Calculated properties

Task: estimate the HSE06 (relaxed in HSE06) result for low-density amorphous InGaZnO4 (4.75 g/cm³) with one O atom replaced by N (on a host O site, original nearest neighbours Ga (1.86 Å), Ga (1.89 Å) and In (2.23 Å)) (remark: a learned potential made the glass; not checked against measurements, and a related check on crystals missed; one site in one model; includes a lasting rearrangement of the glass).
Answer: correlation energy U including structural relaxation -0.61 eV